crystal	space group	system	theory	remark	result
Sc4AsP2Te	Cmmm, orthorhombic	-	GGA-PBEsol	-	lowest zone-centre optic mode frequency (negative when imaginary) 105.8 cm^-1
InZr4AgC2	P-6m2, hexagonal	-	AM05	-	mean atomic volume 17.4 Å³ per atom
V2Hf4CN	P-3m1, trigonal	-	MACE-MPA-0 (machine-learned potential)	-	E_form -0.52 eV atom⁻¹
Zn4S2SeTe	Pm, monoclinic	under uniaxial strain of +1.6% in the [100] direction, other dimensions fixed	LDA	-	strain energy 2.360 meV atom⁻¹; uniaxial normal stress (compression negative) 2.177 GPa
carbon	Fd-3m, cubic	ε_[111] = +1.2%, uniaxial	MACE-MPA-0 (machine-learned potential)	-	strain energy 2.584 meV atom⁻¹; uniaxial normal stress (compression negative) 11.90 GPa
Sr3GeO5	P-43m, cubic	under 5 GPa pressure	GGA-PBEsol	-	lowest zone-centre optic mode frequency (negative when imaginary) 76.19 cm^-1
GaCu2SbSe4	I-42m, tetragonal	-	r²SCAN	-	lowest zone-centre optic mode frequency (negative when imaginary) 33.32 cm^-1
AuGeAs	P3m1, trigonal	-	PET-OMat-S (machine-learned potential)	doubtful: it relaxed to a cell whose proportions differ from the given one's by over 8%	lowest zone-centre optic mode frequency (negative when imaginary) 107.1 cm^-1
Ni6MoHf	P-6m2, hexagonal	-	HSE	-	E_form -0.16 eV atom⁻¹
Ag2CaSe2	I4/mmm, tetragonal	in the unit cell of SrAg2Se2	GGA-PBEsol	-	strong-absorption onset (α = 10 μm⁻¹) 1.411 eV; optical reflectance for 589 nm light 35.59 %; refractive index at 589 nm 3.386; k at 589 nm 1.339; refractive index at 193 nm 1.833; k at 193 nm 1.892
NbCrCo	Imma	at 3 GPa	HSE	-	lowest zone-centre optic mode frequency (negative when imaginary) -135.3 cm^-1
Pt2ZrSSe5	Cm, monoclinic	-	TM	-	electron band mass 0.61 m_e
IrLiTe2	P-3m1, trigonal	-	MS2	-	mean atomic volume 21.3 Å³ per atom
Cs2CdS2	Ibam	-1.6% biaxial strain in the (010) plane	r²SCAN	-	mean atomic volume 34.6 Å³ per atom
AlScGe	I4/mmm, tetragonal	-	GGA-PBEsol	-	lowest zone-centre optic mode frequency (negative when imaginary) 106.6 cm^-1; phonon-limited basal-plane resistivity at room temperature 25.67 μΩ-cm; c-axis electron-phonon resistivity at room temperature 23.84 μΩ-cm; dimensionless electron–phonon coupling λ_el-ph 0.375; electron mean free path at room temperature 7.069 nm
PbSrSeO6	P312, trigonal	-	TASK	-	electron band mass 0.57 m_e
SrPbSO6	P312	on the lattice of CaPbSO6	GGA-PBEsol	-	lowest zone-centre optic mode frequency (negative when imaginary) -48.97 cm^-1; mean clamped-ion dielectric constant 4.343; long-wavelength index of refraction (isotropic average) 2.084; birefringence Δn (n_e − n_o) -0.396
Al2ZnTa	I4/mmm, tetragonal	-	GGA-PBEsol	-	density of electronic states g(E) within roughly 0.2 eV on either side of the Fermi level 0.402 states/eV per atom; ⟨v_F⟩ 4.786 10⁵ m/s; Voigt–Reuss–Hill shear modulus 90.55 GPa; isotropic Young's modulus in the Voigt–Reuss–Hill (VRH) scheme 223.5 GPa; elastic stiffness coefficient c11 214.8 GPa; elastic stiffness coefficient c12 142.1 GPa
Hg2Cd4STe5	P3m1, trigonal	-	PBE0-1/3	-	calculated E_g 1.48 eV
B4As3P	Cm	-	r²SCAN	-	average nearest-neighbor distance around P (CN = 4) 1.997 Å; average nearest-neighbor distance around As (CN = 4) 2.061 Å
PbZn3Se2Te2	Cm	-	PBEsol+D3(BJ)	-	E_form -0.31 eV atom⁻¹
Al3GaSc2P6	P31m, trigonal	-	PET-OMat-S+D3(BJ) (machine-learned potential)	-	Voigt–Reuss–Hill shear modulus 21.63 GPa; isotropic Young's modulus in the Voigt–Reuss–Hill (VRH) scheme 59.38 GPa; elastic stiffness coefficient c11 110.5 GPa; elastic stiffness coefficient c12 64.34 GPa; elastic stiffness coefficient c13 61.75 GPa; elastic stiffness coefficient c33 104.9 GPa
Cu3AsSe4	P-43m, cubic	-	r²SCAN	-	mean atomic volume 21.4 Å³ per atom
InLa3S6	R3, rhombohedral	-	SCAN+rVV10	-	electron band mass 0.97 m_e